compound & space group & measured & theory & result \\
\hline
Ca₂Cu₇Al & P-4m2, #115 & - & r²SCAN & R(450 nm) 61 %; R(550 nm) 69 %; R(633 nm) 79 %; R(650 nm) 80 % \\
CsKPdS₂ & Imm2, #44 & - & r²SCAN & electronic band gap at the r2SCAN level without SOC 1.28 eV \\
TiCu4Zn3 & P4/mmm & - & r²SCAN & average interband dielectric loss factor ε″ over the 800–2500 nm band 39 \\
ThPd6Pb & P4/mmm & - & r²SCAN & unscreened intraband plasma energy 3.47 eV; minimum unscreened ħω_p over polarizations 3.13 eV; lowest plasmon energy ħω_pl 9.98 eV; solar absorptance α_s (opaque) 45 %; visible light transmission (VLT) through a 10 nm film 18 %; energy width ΔE of the hyperbolic window 0.00 eV \\
CaLa₂CoO₆ & P2₁/c, #14 & - & r2SCAN+U shifted to the HSE06 gap & direct-transition absorption onset at α = 1 × 10⁴ cm⁻¹ 3.21 eV; calculated absorption threshold measured from the band-gap energy 0.11 eV; direct-transition absorption onset at α = 10 × 10⁴ cm⁻¹ 3.49 eV; direct-transition absorption coefficient α(589 nm) 0.00 per μm; limiting efficiency of a 0.5-micrometre-thick solar cell based on the direct absorption spectrum 2.6 % \\
Zn₂WO₄ & C2/c, #15 & - & r2SCAN+U & stiffness coefficient c11 147 GPa; stiffness coefficient c12 49.5 GPa; stiffness coefficient c13 92.6 GPa; stiffness coefficient c22 106 GPa; stiffness coefficient c23 77.0 GPa; stiffness coefficient c33 231 GPa \\
i-MAX Zr₂Cr₄Al₃C₃ & - & - & r²SCAN & compression modulus 150 GPa \\
Rb₄MnBr₆ & R-3c, #167 & - & r2SCAN+U+rVV10 & mean combined spin moment of each Mn atom and the polarization it induces 5 μ_B \\
SrMgAlSn₂ & I-4m2, #119 & - & r²SCAN & unscreened intraband plasma energy 4.24 eV; minimum unscreened ħω_p over polarizations 3.22 eV; lowest plasmon energy ħω_pl 12.21 eV; solar absorptance α_s (opaque) 46 %; visible light transmission (VLT) through a 10 nm film 20 %; energy width ΔE of the hyperbolic window 0.00 eV \\
SnSe & P2₁/m, #11 & SnSe (Pnma): cohesive energy = 619 kJ/mol (heats of formation), density = 6.179 g/cm³ (273 K), formation enthalpy = -86.4 kJ/mol & r2SCAN+rVV10 & energy above the convex hull 16 meV/atom; cohesive energy of the solid 3.55 eV per atom; crystal density 6.13 g cm⁻³; formation energy with SOC -0.452 eV per atom \\
Sc8CSe3S4 & R-3m & - & r²SCAN & unscreened intraband plasma energy 3.10 eV; minimum unscreened ħω_p over polarizations 3.01 eV; lowest plasmon energy ħω_pl 19.06 eV; localized surface plasmon resonance quality factor −ε_1/ε_2 at 633 nm 0.22; solar absorptance α_s (opaque) 54 %; visible light transmission (VLT) through a 10 nm film 66 % \\
ThTiO₄ & I4₁/amd, #141 & - & r²SCAN & splitting of the top two valence bands 0.00 eV \\